TiCoNiSi6 (space group P3m1, trigonal) / PET-OMat-S (machine-learned potential) / energy of formation: -0.37 eV per atom
MgCd3F8 (space group Immm, orthorhombic) / PBE / energy of formation: -2.50 eV per atom
TaPtTe4 (space group P2/m, monoclinic) / r2SCAN (remark: doubtful: it includes the strain energy of another functional's geometry) / energy of formation: -0.29 eV per atom
HfZr3O8 (space group I-42m, tetragonal) / PBE / energy of formation: -3.45 eV per atom
SnGeTe4 (space group Cmmm, orthorhombic) / PBE / energy of formation: 0.17 eV per atom
Hf2ZrSe6 (space group Immm) / PBE (remark: doubtful: it includes the strain energy of another functional's geometry) / energy of formation: -1.00 eV per atom
CSi2N4 (space group P21/m) / PBEsol / energy of formation: -0.53 eV per atom
Zr3CN2 (space group P-3m1) / PW91 (remark: doubtful: it includes the strain energy of another functional's geometry) / energy of formation: -1.70 eV per atom
Sc6CoTe2 (space group P-62m) / PBEsol / energy of formation: -0.71 eV per atom
TlGaSe2 (space group I4/mcm, tetragonal) / PBEsol / energy of formation: -0.53 eV per atom
In2PN (space group P-4m2, tetragonal) / r2SCAN / energy of formation: -0.07 eV per atom
Cu2CdPbSe4 (space group P4mm) / rev-vdW-DF2 / energy of formation: -0.06 eV per atom
WVC2 (space group Pmm2) / r2SCAN / energy of formation: -0.16 eV per atom
Ru2AsSi (space group Fm-3m) / r2SCAN / energy of formation: -0.19 eV per atom
Sn2SSe3 (space group P3m1, trigonal) / PET-OMAD-S (machine-learned potential) (remark: doubtful: it includes the strain energy of another functional's geometry) / energy of formation: -0.36 eV per atom
MgSnO2 (space group P4/nmm, tetragonal) / RPBE (remark: doubtful: it includes the strain energy of another functional's geometry) / energy of formation: -1.63 eV per atom
Ba3ZrNbSnO9 (space group Amm2, orthorhombic) / MACE-MPA-0 (machine-learned potential) / energy of formation: -2.88 eV per atom
Fe3CoAu2 (space group P3m1, trigonal) / PBE (remark: doubtful: it includes the strain energy of another functional's geometry) / energy of formation: 0.24 eV per atom
AuAgSb (space group P4/nmm, tetragonal) / LDA (remark: doubtful: it includes the strain energy of another functional's geometry) / energy of formation: 0.03 eV per atom
Sn3As4 (space group P6_3/m, hexagonal) / PET-OMat-S (machine-learned potential) / energy of formation: 0.14 eV per atom
Te4Se5 (space group P1), P1 order with 22% unlike pairs / PBEsol / energy of formation: 0.02 eV per atom
CuAg3Cl4 (space group P-43m) / PBE / energy of formation: -0.45 eV per atom
Pt6GaBi (space group P4/mmm) / LDA (remark: doubtful: it includes the strain energy of another functional's geometry) / energy of formation: -0.19 eV per atom
CdCu2 (space group I4/mmm, tetragonal) / PET-OMat-S (machine-learned potential) / energy of formation: 0.06 eV per atom [lab value: CdCu2 (MgZn2 type (C14), P63/mmc): formation enthalpy = -6.4 kJ/mol (298 K)]
ScInAl2O6 (space group R3, rhombohedral) / PBE (remark: doubtful: it includes the strain energy of another functional's geometry) / energy of formation: -2.83 eV per atom
CdZnSSe (space group P3m1, trigonal) / PBE / energy of formation: -0.67 eV per atom
AlTaO4 (space group Cmmm) / PBE (remark: doubtful: it includes the strain energy of another functional's geometry) / energy of formation: -2.83 eV per atom
Cs3CuMnO4 (space group Cmcm, orthorhombic) / PBE+U / energy of formation: -1.54 eV per atom
ScAl3C3 (space group P-6m2) / PBEsol / energy of formation: 0.27 eV per atom
GaScN2 (space group P3m1, trigonal) / MACE-MPA-0 (machine-learned potential) / energy of formation: -1.06 eV per atom
Nb2CGe MAX phase / PBEsol / energy of formation: -0.65 eV per atom
Zr2HF (space group P-4m2, tetragonal) / PBEsol / energy of formation: -1.25 eV per atom